{"formula": "(010) LaAsS₃ surface", "sg": "Pna2₁", "case": "outermost layer S, subsurface 2 S, from the bulk band edges", "xc": "DFT-r2SCAN", "electron affinity (EA) [eV]": 4.41}
{"formula": "(001) Ba₄P₂O surface", "sg": "Cmce", "case": "outermost layer half a plane of Ba, subsurface Ba, from the bulk band edges", "xc": "DFT-HSE06", "electron affinity (EA) [eV]": 0.53}